DFT results

With r²SCAN, we obtain for triclinic FeCo<sub>7</sub>Ir<sub>2</sub> (No. 2) a resistivity × MFP, worst axis of 12.7 ×10⁻¹⁶ Ω m² and a degree of spin polarization of the current of 38 %.
Calculations on Y6RhSn2 (P-62m) with r²SCAN yield a resistivity × MFP, worst axis of 68.1 ×10⁻¹⁶ Ω m² and a degree of spin polarization of the current of 6 %.
Calculations on monoclinic Sr<sub>4</sub>GeSb (No. 15) with r²SCAN yield a resistivity × MFP, worst axis of 833 ×10⁻¹⁶ Ω m² and a degree of spin polarization of the current of 12 %.
Calculations on monoclinic Mg<sub>2</sub>Cu<sub>2</sub>Ga<sub>3</sub> (No. 12) with r²SCAN yield a resistivity × MFP, worst axis of 13.7 ×10⁻¹⁶ Ω m².
Calculations on triclinic Ag<sub>2</sub>Te<sub>2</sub>Se<sub>3</sub> (No. 2) with r²SCAN+rVV10 yield a resistivity × MFP, worst axis of 78.9 ×10⁻¹⁶ Ω m².
Calculations on Cr4Ga2CN (P-3m1) with r²SCAN yield a resistivity × MFP, worst axis of 47.0 ×10⁻¹⁶ Ω m².
Calculations on CuPtAsSe2 (Cmc21) with r²SCAN yield a resistivity × MFP, worst axis of 165 ×10⁻¹⁶ Ω m².
With r²SCAN, we obtain for TiV6Mo5 (Cmmm) a resistivity × MFP, worst axis of 10.2 ×10⁻¹⁶ Ω m² and a degree of spin polarization of the current of 7 %.
With r²SCAN, we obtain for Mg4HfPd5 (P4/mmm) a resistivity × MFP, worst axis of 11.0 ×10⁻¹⁶ Ω m².
With r²SCAN, we obtain for MgAg2Zn2 (P4/mbm) a resistivity × MFP, worst axis of 17.2 ×10⁻¹⁶ Ω m².
With r²SCAN, we obtain for PdRhIrO6 (P-31c) a resistivity × MFP, worst axis of 62.1 ×10⁻¹⁶ Ω m² and a degree of spin polarization of the current of -97 %.
With r²SCAN, we obtain for tetragonal Mn<sub>2</sub>Fe<sub>3</sub>Zn (No. 123) a resistivity × MFP, worst axis of 37.7 ×10⁻¹⁶ Ω m² and a degree of spin polarization of the current of 27 %.
Calculations on monoclinic Pd<sub>8</sub>AgGa<sub>2</sub> (No. 12) with r²SCAN yield a resistivity × MFP, worst axis of 16.3 ×10⁻¹⁶ Ω m².
With r²SCAN, we obtain for Ir5In7 (I4mm) a resistivity × MFP, worst axis of 41.2 ×10⁻¹⁶ Ω m².
With r²SCAN, we obtain for orthorhombic La<sub>4</sub>Rh<sub>3</sub>Cu (No. 25) a resistivity × MFP, worst axis of 20.4 ×10⁻¹⁶ Ω m².
With r²SCAN, we obtain for Cr3FeIr12 (P4/mmm) a resistivity × MFP, worst axis of 12.1 ×10⁻¹⁶ Ω m² and a degree of spin polarization of the current of 23 %.
With r²SCAN, we obtain for tetragonal Ca<sub>2</sub>Au<sub>4</sub>Al<sub>3</sub>Ge (No. 115) a resistivity × MFP, worst axis of 57.7 ×10⁻¹⁶ Ω m².
With r²SCAN, we obtain for monoclinic Ba<sub>2</sub>Al<sub>2</sub>Ge<sub>3</sub> (No. 12) a resistivity × MFP, worst axis of 112 ×10⁻¹⁶ Ω m².
Calculations on monoclinic NiPd<sub>8</sub>Ga<sub>2</sub> (No. 12) with r²SCAN yield a resistivity × MFP, worst axis of 16.4 ×10⁻¹⁶ Ω m² and a degree of spin polarization of the current of 31 %.
Calculations on orthorhombic Fe<sub>6</sub>B<sub>2</sub>P (No. 71) with r²SCAN yield a resistivity × MFP, worst axis of 16.3 ×10⁻¹⁶ Ω m² and a degree of spin polarization of the current of 72 %.
Calculations on Ba2Pt4GaGe3 (P-4m2) with r²SCAN yield a resistivity × MFP, worst axis of 33.1 ×10⁻¹⁶ Ω m².
With r²SCAN, we obtain for monoclinic CoRh<sub>3</sub>Ir<sub>4</sub> (No. 12) a resistivity × MFP, worst axis of 8.83 ×10⁻¹⁶ Ω m².
Calculations on Mg5Al7O16 (P2/m) with r²SCAN yield a resistivity × MFP, worst axis of 154 ×10⁻¹⁶ Ω m² and a degree of spin polarization of the current of -100 %.
Calculations on VFeB3 (Cmcm) with r²SCAN yield a resistivity × MFP, worst axis of 32.6 ×10⁻¹⁶ Ω m².